Computed values

rhombohedral scandium fluoride (R-3c), neutral F self-interstitial (Fᵢ), calculated in a cell of 32 atoms / PBEsol / maximum host-atom displacement 0.974 Å
RaSnF₆ (R-3), neutral He at an interstitial site (Heᵢ), calculated in a cell of 24 atoms / HSE06 / maximum host-atom displacement 0.301 Å
Ag₄Al₃ (Immm), neutral N at an interstitial site (Nᵢ), calculated in a cell of 35 atoms / r2SCAN / maximum host-atom displacement 0.240 Å
calcium tellurate (CaTeO₄) (I4₁/a), neutral Ca self-interstitial (Caᵢ), calculated in a cell of 24 atoms / r2SCAN / maximum host-atom displacement 1.400 Å
RbPbSbCl₆ (P312), neutral O at an interstitial site (Oᵢ), calculated in a cell of 27 atoms / r2SCAN / maximum host-atom displacement 1.232 Å
Zr₂PtGa₂ (P4/mbm), neutral H at an interstitial site (Hᵢ), calculated in a cell of 30 atoms / r2SCAN / maximum host-atom displacement 0.071 Å
RbCrSe2 (R-3m), neutral Cr interstitial, 28-atom cell / r2SCAN / maximum host-atom displacement 0.854 Å
GeSiC (P-3m1), neutral C vacancy (V_C), calculated in a cell of 24 atoms / r2SCAN / maximum host-atom displacement 0.168 Å
K₂NaCoN₆O₁₂ (Fm-3), neutral H at an interstitial site (Hᵢ), calculated in a cell of 44 atoms / HSE06 / maximum host-atom displacement 0.335 Å
Zr₂RuGe₂ (P4/mbm), neutral H at an interstitial site (Hᵢ), calculated in a cell of 30 atoms / r2SCAN / maximum host-atom displacement 0.097 Å
CdIn4Sb4Se (Cm), neutral Ar interstitial, 30-atom cell / PBEsol / maximum host-atom displacement 1.684 Å
VMnNi₁₄ (P4/mmm), neutral B at an interstitial site (Bᵢ), calculated in a cell of 32 atoms / r2SCAN (remark: doubtful) / maximum host-atom displacement 0.147 Å
MnAu₇ (I4/mmm), neutral Mn self-interstitial (Mnᵢ), calculated in a cell of 32 atoms / PBEsol / maximum host-atom displacement 2.412 Å
Ra₂LaOsO₆ (Fm-3m), neutral Cu at an interstitial site (Cuᵢ), calculated in a cell of 30 atoms / r2SCAN (remark: not the ground state) / maximum host-atom displacement 0.424 Å
SrPtO₃ (Cmcm), neutral O vacancy (V_O) (4-fold site), calculated in a cell of 30 atoms / r2SCAN / maximum host-atom displacement 0.144 Å
HfZr2MoC4 (R3m), neutral Hf vacancy, 32-atom cell / r2SCAN (remark: doubtful: the cells may differ in a second way, such as a distortion that only some of them made, so their differences needn't come from the stated change) / maximum host-atom displacement 0.174 Å